ZrRhSb [F-43m] | PET-OMat-S+D3(BJ) (machine-learned potential) | energy of formation -1.0 eV/atom
NaLi2TaO4 [C2/m] | r2SCAN+D3(BJ)-ATM | energy of formation -2.6 eV/atom
MgHfPd2 [Fm-3m] | DFT-HSE06 | energy of formation -0.8 eV/atom
FeZn2 [Cmcm] | DFT-HSE06 | energy of formation 0.0 eV/atom